Compound, Space group, Theory, Result
SrHgO2, R-3m, r2SCAN meta-GGA, nearest neighbours (Hg–O) 1.96 Å; nearest neighbours (Sr–O) 2.52 Å
Ba5Sr, Cm, r2SCAN meta-GGA, nearest neighbours (Ba–Ba) 4.43 Å; nearest neighbours (Ba–Sr) 4.45 Å
BaPd2GaSn, P4/nmm, r2SCAN meta-GGA, nearest neighbours (Pd–Ga) 2.60 Å; nearest neighbours (Pd–Sn) 2.69 Å; nearest neighbours (Ba–Ga) 3.48 Å
Ba(AsF6)2 (barium hexafluoroarsenate), P1, r2SCAN+rVV10, nearest neighbours (As–F) 1.68 Å; nearest neighbours (Ba–F) 2.76 Å
CaPd2Ag4, I4/mmm, r2SCAN meta-GGA, nearest neighbours (Pd–Pd) 2.71 Å; nearest neighbours (Ag–Ag) 2.75 Å; nearest neighbours (Ca–Ag) 2.94 Å
KNa3RuO5, C2/m, r2SCAN meta-GGA, nearest neighbours (Ru–O) 1.79 Å; nearest neighbours (Na–O) 2.24 Å; nearest neighbours (K–O) 2.79 Å
ZrNiIn, Pmma, r2SCAN meta-GGA, nearest neighbours (Ni–Ni) 2.49 Å; nearest neighbours (Ni–In) 2.61 Å; nearest neighbours (Zr–Ni) 2.68 Å
NaAgS2O3·H2O, Pc, r2SCAN meta-GGA, nearest neighbours (H–O) 0.97 Å; nearest neighbours (S–O) 1.46 Å; nearest neighbours (S–S) 2.07 Å; nearest neighbours (Na–O) 2.30 Å; nearest neighbours (Ag–S) 2.50 Å